r2SCAN meta-GGA run on La6Ir2PtAu3 (C2/m) finished: states at Fermi level with spin-orbit coupling = 0.58 per eV per atom
r2SCAN meta-GGA run on Sn6AuPd3 (R-3m, no. 166) finished: states at Fermi level with spin-orbit coupling = 0.34 per eV per atom
r2SCAN meta-GGA run on IrTaSr (P4/nmm, no. 129) finished: states at Fermi level with spin-orbit coupling = 0.69 per eV per atom
r2SCAN meta-GGA run on CoW (R-3m, no. 166) finished: states at Fermi level with spin-orbit coupling = 0.74 per eV per atom, cohesive energy with spin-orbit coupling = 6.01 eV/atom
r2SCAN meta-GGA run on GaCuAu2 (Amm2, no. 38) finished: states at Fermi level with spin-orbit coupling = 0.26 per eV per atom
r2SCAN meta-GGA run on Ag2HfSc3 (P4/mmm, no. 123) finished: states at Fermi level with spin-orbit coupling = 0.89 per eV per atom
r2SCAN meta-GGA run on Sr2Pd4Sn3Si (P-4m2) finished: states at Fermi level with spin-orbit coupling = 0.45 per eV per atom
r2SCAN meta-GGA run on PdFe4Hf5 (P4/mmm, no. 123) finished: states at Fermi level with spin-orbit coupling = 0.44 per eV per atom
r2SCAN meta-GGA run on Au3PdLa2As4 (P-4m2, no. 115) finished: states at Fermi level with spin-orbit coupling = 0.31 per eV per atom
r2SCAN meta-GGA run on In5AuRh6 (Cmmm, no. 65) finished: states at Fermi level with spin-orbit coupling = 0.20 per eV per atom
r2SCAN meta-GGA run on PtRh2Ru3 (C2/m, no. 12) finished: states at Fermi level with spin-orbit coupling = 1.05 per eV per atom, cohesive energy with spin-orbit coupling = 5.66 eV/atom
r2SCAN meta-GGA run on Al2IrZr6 (P-62m, no. 189) finished: states at Fermi level with spin-orbit coupling = 1.13 per eV per atom, cohesive energy with spin-orbit coupling = 5.74 eV/atom